Computed values

compound, space group, system, method, remark, result
"gallium zinc oxide (amorphous, 2 Ga per 1 Zn)", -, "Ga atom (with a share of the trapped electrons; neighbours O at 1.85, 1.85 and 1.89 Å; nearest metal Ga at 2.38 Å; 4.75 Å from the defect) at interstitial H (charge -1; as a hydroxyl; nearest metals Ga at 2.4 Å, Zn at 2.5 Å, Ga at 2.7 Å, Zn at 2.8 Å and Ga at 2.9 Å)", r2SCAN ΔSCF, "not checked against measurements; a learned potential made the glass; metals trap two of the electrons; includes a lasting rearrangement of the glass; without the cell's charged background, about 0.2 eV higher per unit of positive charge", Ga 2p core-level binding energy shift relative to the Ga average in the defect-free film -0.50 eV
ZnTe (zinc telluride), "F-43m, no. 216", "H interstitial, charge +1, C3v symmetry, local vibrational mode: the highest of 2, mainly a stretch of Te-H", RPBE at r2SCAN's lattice, -, "harmonic vibrational frequency (64-site supercell, single k-point) 1891 cm⁻¹"
reaction intermediate for Mo–O bond cleavage by F⁻ in MoO2(OH)-OMoO2OH (MoO3 cluster model) in aqueous solution, -, "no further explicit waters, etchant at 1 mol/L, a path on which the metal first binds the new group; at this point: with the bond whole and a new group other than water on the metal", B3LYP-D4/C-PCM, -, Mo-O bond distance (bond to the leaving group) 1.862 angstrom; Mo–F distance to the incoming group 1.904 angstrom; angle between the newly bound group and the leaving group at the reaction center 128 deg
N on O's site near the interface of monoclinic HfO2(001) on amorphous SiO2, -, "depth 0.5 Å in m-HfO2 (from interface 2), site coordinated by 2 Hf and 1 Si", hybrid DFT (HSE06), one site in one model, "M_tot (spin) for charge state +2 1 μB; N–Si bond length, the shortest bond of the N atom, in charge state +2 1.724 angstrom; IAO charge on the nitrogen atom (q = +2) -0.75 e; largest Hirshfeld atomic magnetic moment, on N, in charge state +2 0.73 μB"
gaseous ZrF4, -, name: zirconium tetrafluoride, binary-encounter-Bethe (BEB) theory on G0W0 levels//ωB97X-D3(BJ), not checked against measurements, "k_ion (Maxwellian electrons, kBT = 2 eV) 2e-17 m³/s; k_ion (Maxwellian electrons, kBT = 3 eV) 3.7e-16 m³/s; k_ion (Maxwellian electrons, kBT = 5 eV) 4.4e-15 m³/s; k_ion (Maxwellian electrons, kBT = 10 eV) 3.5e-14 m³/s"
diffusion of the Co vacancy along the Σ11 (113)[1-10] symmetric tilt grain boundary in fluorite CoSi2, -, -, RPBE, not checked against measurements, energy change on moving the defect from bulk CoSi2 to the boundary (negative if energetically favourable) -1.50 eV
amorphous Ga-Zn oxide (Ga:Zn = 1:1), -, "Zn atom (bonded to 4 O; 3.22 Å from the defect) at an O vacancy (charge 0; the missing O was bonded to 3 Ga; nearest metals Ga at 1.5 Å, Ga at 1.9 Å, Ga at 2.1 Å, Zn at 3.2 Å and Zn at 3.6 Å)", HSE06 on r2SCAN geometries, "such values missed their lab check; a learned potential made the glass; includes a lasting rearrangement of the glass; the sign means little, as η is near 1", electric quadrupole interaction constant C_Q(⁶⁷Zn) 26.4 MHz
GaSb (gallium antimonide), "F-43m, no. 216", under [221] uniaxial tensile stress, DFT (r2SCAN), -, minimum Ga–Sb distance at maximum stress among atoms that are neighbors in the unstrained crystal 2.66 angstrom; maximum Ga–Sb bond length at peak stress (bonds as defined in the unstrained crystal) 3.06 angstrom
amorphous InGaZnO4 bearing 6.9 OH groups per square nanometer, -, "C atom (bonded to H, 2 C and Pt) of intact adsorbed Pt(MeCp)Me3, adsorbate coverage of 0.86 per nm²", r2SCAN+rVV10, "one small patch, and a learned potential made the glass; the surface is metastable, as it has a lower form; partly dissociated, with a bond stretched by over 18%; a bond of the surface opens", C-H bond distance 1.08 angstrom; minimum C–C bond length 1.41 angstrom; longest C-C bond distance 1.45 angstrom; C-Pt bond distance 2.43 angstrom; height above the topmost non-hydrogen atom of the adsorbate-free surface 2.5 angstrom
amorphous In-Ga-Zn oxide (In:Ga:Zn = 3:1:1), -, "In atom (bonded to 6 O; 2.56 Å from the defect) at interstitial H (charge +1; as a hydroxyl; nearest metals Zn at 2.2 Å, In at 2.4 Å, In at 2.6 Å, Ga at 2.6 Å and In at 2.9 Å)", HSE06 on r2SCAN geometries, "such values missed their lab check, which had only other elements; a learned potential made the glass; the sign means little, as η is near 1", ¹¹⁵In nuclear quadrupole coupling constant (C_Q) -209 MHz
Mo3Al, "Pm-3n, no. 223", "Cu diffusion by exchange with a vacancy, replacing molybdenum, with a molybdenum-site vacancy as its partner", optB86b-vdW on r2SCAN geometries, not checked against measurements, "vacancy–solute binding energy, positive for attraction 0.75 eV"
zb-ZnS:Cd with Cd on 4.17% of cation sites, -, "fully relaxed Zn46Cd2S48 supercell, one special quasi-random structure", DFT (r2SCAN), not checked against measurements, energy relative to the wurtzite phase -5.0 meV per formula unit
4H-silicon carbide, -, "Be dopant on a Si site complexed with a Sc dopant on a Si site, 4H polytype, charge -2, spin 1/2, on the hexagonal site of Si and the quasi-cubic site of Si, about Cs symmetry, nucleus: Sc with 5 C at 2.10 to 2.79 Å, part of the defect, 2.11 Å from the atom with the most spin", DD-PBE0 on HSE06 geometries, transition-metal guests' couplings missed their lab check, a_iso(⁴⁵Sc) 77.6 MHz; (A∥ − a_iso)/2 for the ⁴⁵Sc nucleus 31.3 MHz
CHOH* → COH* + H* on the Mo/Si-terminated (110) surface of tetragonal MoSi2, -, -, r2SCAN+rVV10//rev-vdW-DF2, not checked against measurements, ΔEr (each adsorbed species calculated separately) -0.34 eV
gaseous PdH(hfac), -, name: (hexafluoroacetylacetonato)hydridopalladium, ωB97M-V without VV10//ωB97X-D3(BJ), -, permanent dipole moment (PDM) 2.10 D
nitrided SiO2/4H-SiC (polar faces), -, C atom (bonded to 1 O at 1.42 Å and 3 Si at 1.89 to 1.95 Å; 3.2 Å from the defect's centre; 0.8 Å into the 4H-SiC from the interface at the C face (000-1) of 4H-SiC) at interstitial H (charge +1; 0.2 Å into the amorphous SiO2 from the interface at the C face (000-1) of 4H-SiC) in a stack, hybrid DFT (HSE06), one small model of the interface, ground-state intrinsic atomic orbital (IAO) charge on the carbon atom -0.54 e